PBEsol ΔSCF on r2SCAN+rVV10 geometries gives an Ir atom (in a molecule with no bond to the surface; bonded to 9 C) of intact adsorbed (1,5-cyclooctadiene)(ethylcyclopentadienyl)iridium on α-cristobalite SiO<sub>2</sub>(101) surface with 4.9 single silanol groups per nm² (coverage 0.61 × 10¹⁴ cm⁻²) (remark: its lab check passed, but had no case like this; its calibration, in a metal, may not carry over; less sure for a transition metal in a compound) an Ir 4f7/2 core-level binding energy (CLBE, from the surface's pre-adsorption vacuum level, aligned to one measured peak) of 66.67 eV.